Simulation summary

Crystal; Symmetry; Method; Shear modulus of elasticity [GPa]; Elastic modulus [GPa]
Ru₂ThP₂; Pnma; r²SCAN; 117; 293
Ag₈BaS₅; P2₁/m; r2SCAN+rVV10; 16; 44